First-principles data

ZnTe (F-43m) with Br replacing 1.56% of the Te atoms (2.8×10²⁰ cm⁻³), neutral dopants in a periodic supercell, lattice constants fixed at the undoped r2SCAN+rVV10 values, without SOC
functional: DFT-r2SCAN
remark: not checked against measurements; the Fermi level is uncertain; the sampled k-points may miss some valleys
E<sub>F</sub> relative to the CB edge: 0.583 eV

alpha-gallium(III) nitride, pair made of a vacant nitrogen site and a beryllium-on-gallium substitution, charge +1, spin 1/2, about C3v symmetry, nucleus: N with 4 Ga at 1.91 to 1.97 Å, 1.91 Å from the atom with the most spin, mean of 3 alike
functional: DFT-HSE06
remark: this charge is never the stable one
p-projected spin magnetization within the atom's PAW sphere: 0.025 electrons

individual Pd atom on the (0001) surface of Zr
functional: DFT-PBEsol
nearest-neighbor Zr distance at the saddle point of the minimum-barrier hop: 2.61 Å
elevation above the unadsorbed surface's outermost atom at the activated state of the easiest hop: 1.89 Å
absolute Hirshfeld spin moment of the adatom at the saddle point of the easiest hop: 0.00 Bohr magnetons

diamond cubic Si (space group Fd-3m), Pt on Si's site next to Te on Si's site, net spin 0 μB at charge +2 and 1 μB at charge +1
functional: DFT-HSE06
remark: from an extrapolated curve; such barriers missed their lab check, and real ones can be far lower
ΔE<sub>b</sub> for electron capture, q = +2 (classical, from potential energy curves along the configuration coordinate): 1.11 eV

orthorhombic lead zirconium oxide, bismuth-on-lead substitution, on the 4h site with 8 O neighbours at a mean 2.73 Å, elemental reservoirs
functional: DFT-HSE06
remark: not checked against measurements
defect formation energy with E<sub>F</sub> halfway between the VBM and CBM: 0.28 eV
ground-state defect charge for E<sub>F</sub> − E<sub>V</sub> = E<sub>g</sub>/2: 1 e
formation energy at the VBM for charge state +3: -2.21 eV
formation energy at the VBM for charge state +1: -1.68 eV

bare cubic TaN(100), distorted, surface Ta atom (bonded to 5 N, and to 2 N of the adsorbate; 0.5 Å below the adsorbate-free surface's top heavy atom) beside intact adsorbed N2, coverage 0.65 per nm²
functional: RPBE ΔSCF on r2SCAN+rVV10 geometries
remark: its lab check passed, but had no case like this; the thin slab distorts; the surface is metastable, as it has a lower form; the slab is probably too thin, so it may be 0.4 eV off
E<sub>B</sub>(Ta 4f7/2) − E<sub>B</sub>(substrate Ta 4f7/2): -0.07 eV

V_O–H complex near the a-HfO<sub>2</sub>/a-SiO<sub>2</sub> interface, at a depth of 2.0 Å in amorphous HfO<sub>2</sub> from interface 1
functional: HISS
remark: one site in one model; a metastable level in HSE06; the glass itself may hold the carrier; includes a wider rearrangement of the stack; the same calculation in HSE06 missed its lab check
-1/-2 trap level above the valence band edge of amorphous HfO<sub>2</sub>: 5.74 eV
-2/-3 trap level above the valence band edge of amorphous HfO<sub>2</sub>: 5.63 eV

the product complex of the gas-phase protolysis GaClF2 + HCl → GaCl2F + HF, singlet
functional: PBE0-D3(BJ)//ωB97X-D3(BJ)
remark: not checked against measurements
relative enthalpy ΔH at 298 K (isolated reactants taken as zero): -72.3 kJ/mol

gaseous Ni(OH)(iPr-amd), name: (N,N'-diisopropylacetamidinato)(hydroxo)nickel
functional: ωB97M-V//ωB97X-D3(BJ)
remark: the singlet is spin-contaminated, so the true gap may differ much
ΔE<sub>elec</sub>(singlet − triplet): 0.36 eV

reaction RhCp(CO)2* → Rh(cyclo[CCHCHCHCH])(CO)2* + H* on Rh(111) precovered with 7.6 CO per nm², A = 1.57 nm²
functional: rev-vdW-DF2
C–H distance in the transition state, breaking bond: 1.64 Å
imaginary frequency of the transition state (magnitude, rigid slab): 625 cm-1
net charge on the adsorbate at the saddle point (Bader partitioning): 0.09 e
ΔE<sub>ZPE</sub>‡ for the forward reaction: -0.17 eV

amorphous Ga-Zn oxide (Ga:Zn = 1:2), H atom (neighbours Ga at 1.65 Å (which has 3 O), Zn at 1.94 Å (3 O); nearest O at 2.70 and 2.75 Å) at an O vacancy holding one H (charge 0; as H on metal; the missing O was bonded to 1 Ga and 3 Zn; nearest metals Zn at 1.7 Å, Zn at 2.0 Å, Zn at 2.1 Å, Ga at 2.2 Å and Zn at 3.3 Å)
functional: HSE06 on r2SCAN geometries
remark: not checked against measurements; a learned potential made the glass; this form is never the stable one in HSE06
isotropic ¹H HFCC: 80 MHz
¹H HFCC (smallest-magnitude principal component): 69.0 MHz
¹H HFCC (intermediate-magnitude principal component): 70.0 MHz
¹H hyperfine coupling tensor principal component (largest in magnitude): 101 MHz

six-coordinated surface site of GaF<sub>3</sub>(01-12), ligand transfer F* + SiHCl(CH3)2 → Cl* + SiHF(CH3)2, which hands Cl to a top Ga atom (originally bonded to 6 F), cell area 2.01 nm²
functional: r2SCAN+rVV10
remark: not checked against measurements
lowest bound-state energy found, referenced to the separated reactants: -2.06 eV
energy change from the most tightly bound state found to the separated products: 1.45 eV